First-principles data

rhombohedral AgCu3O2 (No. 166) by PBEsol → crystallographic density D_x 6.615 g cm⁻³, ⟨d_NN⟩ 1.896 Å, lattice parameter along the a axis 5.588 Å, mean distance d_avg of the 2 nearest atoms from the Ag site 2.189 Å
rhombohedral InSbSeTe2 (No. 160) by PBE+D3(BJ) → crystallographic density D_x 6.528 g cm⁻³, ⟨d_NN⟩ 2.931 Å, lattice parameter along the a axis 4.183 Å, c 28.74 Å, mean distance d_avg of the 6 nearest atoms from the In site 2.913 Å
orthorhombic YGa3N4 (No. 47) by PBEsol → crystallographic density D_x 6.797 g cm⁻³, ⟨d_NN⟩ 2.141 Å, lattice parameter along the a axis 3.095 Å, unit-cell edge length b 4.548 Å, c 6.145 Å, mean distance d_avg of the 6 nearest atoms from the Ga site 2.188 Å
Pb3Cd3Sb2WO14 (P321) by PBE → crystallographic density D_x 6.444 g cm⁻³, ⟨d_NN⟩ 2.000 Å, lattice parameter along the a axis 9.240 Å, c 5.612 Å, mean distance d_avg of the 4 nearest atoms from the Cd site 2.192 Å
cubic MgZr3 (No. 221) by PBEsol → crystallographic density D_x 5.731 g cm⁻³, ⟨d_NN⟩ 3.125 Å, lattice parameter along the a axis 4.420 Å, mean distance d_avg of the 12 nearest atoms from the Zr site 3.125 Å
monoclinic Cu2Al2S3Se (No. 5) by PBEsol → crystallographic density D_x 3.905 g cm⁻³, ⟨d_NN⟩ 2.289 Å, unit-cell edge length b 5.343 Å, c 5.340 Å, conventional unit cell angle β 116.5 deg
NbAs (I41md) by PBE → crystallographic density D_x 7.876 g cm⁻³, ⟨d_NN⟩ 2.630 Å, lattice parameter along the a axis 3.471 Å, c 11.75 Å, mean distance d_avg of the 6 nearest atoms from the As site 2.634 Å [lab value: density = 7.93 g/cm³ (tetragonal), a = 3.452, c = 11.68 Å (NbAs type)]
monoclinic Cd2SSe (No. 8), Cm-ordered, unlike-pair fraction 50% by r2SCAN → crystallographic density D_x 5.135 g cm⁻³, ⟨d_NN⟩ 2.577 Å, lattice parameter along the a axis 15.70 Å, unit-cell edge length b 4.255 Å, c 10.11 Å, conventional unit cell angle β 105.3 deg